First-principles data

Formula; Space group; Case; Method; Remark; Result
TiIrCuAl; F4̄3m, No. 216; neutral Cu vacancy (VCu), 32-atom supercell; GGA-PBEsol; -; density of states within about 0.4 eV of the Fermi energy 0.678 states/eV per atom
ZrRuSi; Cc, No. 9; neutral Zr vacancy (VZr) (9-fold site), 36-atom supercell; r2SCAN+SOC; -; density of states within about 0.4 eV of the Fermi energy 0.392 states/eV per atom
Ca₄Cu₃Al; Pmm2, No. 25; neutral Ca vacancy (VCa) (next to 7 Cu), 32-atom supercell; optB88-vdW; -; density of states within about 0.4 eV of the Fermi energy 0.653 states/eV per atom
LaPtPdIn; R3m; Cd substituting for In, 1 in 8; SOGGA; -; density of states within about 0.4 eV of the Fermi energy 0.498 states/eV per atom
ScCu2Ga3; P6/mmm; -; r2SCAN+SOC; -; density of states within about 0.4 eV of the Fermi energy 0.280 states/eV per atom
VCr₂Rh₅; I4/mmm, No. 139; -; GGA-PBEsol; -; "density of states within about 0.4 eV of the Fermi energy 1.056 states/eV per atom; DOS spin polarization near EF 18.41 %; largest local magnetic moment (spin contribution) 1.360 Bohr magnetons"
Mg₃Ir₂CuIn₃; P6̄2m, No. 189; Mg-site Li (LiMg), 1 of 9 replaced; DFT-LDA; -; density of states within about 0.4 eV of the Fermi energy 0.396 states/eV per atom
Mg₂YGe₂; I4/mmm, No. 139; Y-site La (LaY), 1 of 5 replaced; r²SCAN; -; density of states within about 0.4 eV of the Fermi energy 0.385 states/eV per atom
Rh₅Pt₂; I4/mmm, No. 139; neutral Rh vacancy (VRh) (site 3 of 3), 35-atom supercell; r2SCAN+SOC; -; density of states within about 0.4 eV of the Fermi energy 1.371 states/eV per atom
Cu₂GeS₃; Imm2, No. 44; Cu-site Si (SiCu), 25% Si doping; TM; -; density of states within about 0.4 eV of the Fermi energy 0.348 states/eV per atom
Co₂AgCu₂Al₅; Cm, No. 8; neutral Al vacancy (VAl) (6-fold site), 30-atom supercell; GGA-PBEsol; doubtful: the average over energy may be far from the value at the Fermi level itself, and can even change the other way; density of states within about 0.4 eV of the Fermi energy 0.475 states/eV per atom
YPd3Ga4; P4/mmm; Ag substituting for Pd (8-fold site), 8.33% Ag; HSE; -; density of states within about 0.4 eV of the Fermi energy 0.392 states/eV per atom